Simulation summary

crystal	method	smallest bond length between Br of the adsorbate and Mo of the surface [Å]	minimum Si-Si bond length between adsorbate and surface [Å]	smallest bond length between I of the adsorbate and Mo of the surface [Å]	length of the longest Br-Si bond within the adsorbed species [Å]	d(Si–I) in the adsorbate [Å]
SiBr2I2 adsorbed on Mo/Si-terminated tetragonal MoSi2(110)	rev-vdW-DF2	2.67	2.58	2.82	2.52	2.74